First-principles data

trigonal B1 Cl2 Ta2 [P-3m1, No. 164] by DFT (r2SCAN) → ΔHf -1.2 eV atom⁻¹
MgCdSn2O6 [R3] by hybrid DFT (HSE06) → ΔHf -1.8 eV atom⁻¹